| Crystal | Space group | Case | Theory | Remark | Result |
|---|---|---|---|---|---|
| an O vacancy with 2 N in place of 2 O beside it near the interface of Al2O3 on As-terminated In0.5Ga0.5As(001) | - | 1.0 Å into the amorphous Al2O3 from interface 1, the upper As-terminated (001) face of In0.5Ga0.5As against Al2O3 | TASK | one site in one model; shallow levels aren't counted; includes a wider rearrangement of the stack; its depth differs with its charge | stable charge from the valence band maximum to the conduction band minimum of In0.5Ga0.5As 0.00 e |
| amorphous Ga-Zn mixed oxide with a molar Ga-to-Zn ratio of 1:2 | - | Zn atom (bonded to 4 O; 3.82 Å from the defect) at an O vacancy (charge 0; the missing O was bonded to 2 Ga and 2 Zn; nearest metals Ga at 1.5 Å, Zn at 1.5 Å, Ga at 1.9 Å, Zn at 2.9 Å and Ga at 3.5 Å) | DFT (r2SCAN) | such values missed their lab check; a learned potential made the glass | ⁶⁷Zn quadrupole coupling constant (C_Q) 14.6 MHz; asymmetry η_Q of the quadrupole coupling tensor 0.50 |
| a rearranged form of fluorinated monoclinic HfO2(-111), with F, after adsorbing 3.1 HF per nm² | - | 1.31 nm² cell | r2SCAN+rVV10 | a rebuilt layer, which a real surface needn't reach | mean q_Bader(Hf) before modification, lifted surface Hf bonded to 1 added F atoms 2.77 e; mean Bader charge of lifted surface Hf bonded to 1 F from the added atoms, after modification 2.83 e; initial mean length of the Hf–O back bonds that survive modification, for surface Hf that ends up lifted and bonded to 1 added F 2.038 Å; ⟨d(Hf–O)⟩ after modification (unbroken back bonds, lifted surface Hf bound to 1 added F) 2.129 Å |
| Al2Cu | No. 140 | Mn_Cu + N_i defect complex, θ phase, supercell of 96 sites, pair separation 3.87 Å, 1 common host neighbour, N coordinated by 4 Al | DFT (r2SCAN) | not checked against measurements; the functionals find different magnetic states; may not be converged with the k-mesh | binding energy (positive for attraction) 0.028 eV |
| an N vacancy with added 2 F near the interface of Si3N4 on the polar faces of GaN | - | 1.4 Å into the amorphous Si3N4 from interface 2, the N face, (000-1), of GaN against Si3N4 | hybrid DFT (HSE06) | one site in one model | net spin moment, q = -1 0.00 μ_B |
| Ru(0001) with one hcp-bound O atom per four top-layer Ru atoms (2×2 periodicity) | - | W atom (bonded to 5 Cl, and to O of the surface) of intact adsorbed WCl5, adsorption density 0.99 nm⁻² | RPBE ΔSCF on r2SCAN+rVV10 geometries | its lab check passed, but had no case like this; its calibration, in a metal, may not carry over; about the mean of a spin-split line; less sure for a transition metal in a compound | BE(W 4f7/2) relative to the Fermi edge with single-line experimental calibration 32.31 eV |
| rock-salt MgO | - | Fe substituting for Mg, total magnetization (μB): 5 for q = +1, 4 for q = 0 | hybrid DFT (HSE06) | - | configuration-coordinate difference ΔQ between the q = +1 and q = 0 equilibrium geometries 1.11 amu^½ Å; largest atomic displacement between the +1 and 0 charge states 0.11 Å |
| rhombohedral InGaZnO4 (R3m) with La substituting for 11.1% of the Zn (1.4×10²¹ dopants per cm³) | - | layered Ga/Zn ordering, periodically repeated neutral impurities, r2SCAN lattice of the pure host crystal, spin-orbit coupling not included | HSE06 on r2SCAN geometries | this method missed its lab check | c-axis optical effective mass of the undoped host at the same electron density in the rigid-band approximation 0.534 m_e; Drude effective mass transverse to the c axis of the dopant-free host with the same number of electrons in rigid bands 0.424 m_e |